Simulation summary

HSE06@PBE run on S3 Sb2, 2D slab (remark: doubtful: the cells may differ in a second way, such as a distortion that only some of them made, so their differences needn't come from the stated change) finished: EA = 4.02 eV
WC run on Se1 Sn1, 2D slab, biaxial in-plane strain ε = +6% finished: EA = 3.79 eV
LAK run on Sb3 Sc1 Se4 Te2, 2D slab, uniaxially strained in-plane by +2%, normal to a shortest lattice vector (remark: doubtful) finished: EA = 4.58 eV
LDA run on Bi1 Ge1 Sc1 Te4, 2D slab, biaxial in-plane strain ε = +0.5% (remark: doubtful) finished: EA = 5.12 eV
r2SCAN run on ordered GaTe0.5Se0.5, 2D slab (remark: doubtful) finished: EA = 4.05 eV
MS2 run on S2 Zr1, 2D slab, in the unit cell of SnS2 finished: EA = 5.26 eV
HSE06 run on Mo1 S4 Sn1, 2D slab finished: EA = 5.80 eV
HSE12s run on Cl2 Mg1, 2D slab, biaxial in-plane strain ε = +1% finished: EA = 1.83 eV
HSE06 run on Hf1 S1 Se3 Sn1, 2D slab finished: EA = 6.00 eV
PBEsol run on ordered As2S1.5Te1.5, 2D slab, biaxial in-plane strain ε = -3% (remark: doubtful) finished: EA = 4.99 eV
PBEsol run on S4 Se1 Sn3 Te1, 2D slab (remark: doubtful) finished: EA = 5.06 eV
r2SCAN run on Bi1 Ge1 Sb1 Te4, 2D slab finished: EA = 4.19 eV
optB88-vdW run on Bi1 Ge1 Sb1 Se4, 2D slab finished: EA = 4.82 eV
WC run on MoSeTe, sheet (remark: doubtful) finished: EA = 3.48 eV
TASK run on In1 Sc1 Sn1 Te4, 2D slab (remark: doubtful) finished: EA = 4.43 eV
r2SCAN run on Cd1 O6 Sn5, 2D slab, biaxial in-plane strain ε = -1.6% (remark: doubtful) finished: EA = 3.38 eV
PBEsol run on I2 Zn1, 2D slab finished: EA = 4.05 eV
HSE06@PBE run on Ge1 S3 Sn1, 2D slab finished: EA = 3.37 eV
LAK run on B3 Ga1 N2 P2, 2D slab, uniaxially strained in-plane by -1%, normal to a shortest lattice vector (remark: doubtful) finished: EA = 3.36 eV
HSE06@PBE run on Bi1 Sb3 Se1 Te5, 2D slab (remark: doubtful) finished: EA = 4.15 eV
PBEsol run on Cl1 Cr1 O1, 2D slab, +1% in-plane uniaxial strain perpendicular to the shortest lattice vector, other dimensions fixed finished: EA = 4.96 eV
r2SCAN run on Hf1 S1 Se1, 2D slab (remark: doubtful) finished: EA = 5.57 eV
HSE06 run on ordered BiOCl0.5Br0.5, 2D slab, biaxial in-plane strain ε = -2% (remark: doubtful) finished: EA = 4.29 eV
PBEsol run on In1 Sb1 Si1 Te4, 2D slab, in the unit cell of InSbGeTe4 (remark: doubtful) finished: EA = 4.37 eV
PBEsol run on GeSSe, sheet (remark: doubtful) finished: EA = 6.15 eV
HSE06 run on Br1 F1 Pb1, 2D slab, in the unit cell of PbFI finished: EA = 3.89 eV
PBEsol run on ZrSSe, sheet (remark: doubtful) finished: EA = 5.67 eV
rSCAN run on Ge3 S4 Se1 Te1, 2D slab, in the unit cell of Sn3TeSeS4 (remark: doubtful) finished: EA = 5.86 eV
LDA run on Ge1 Sb2 Te4, 2D slab, -1% uniaxial strain along the shortest lattice vector (remark: doubtful) finished: EA = 4.85 eV
SCAN run on ordered Sb2S1.5Se1.5, 2D slab, biaxial in-plane strain ε = +4% (remark: doubtful) finished: EA = 4.91 eV
r2SCAN run on TiCl3, sheet finished: EA = 5.10 eV
LDA+U+SOC run on Am1 Br1 O1, 2D slab, biaxial in-plane strain ε = +1.5% finished: EA = 4.40 eV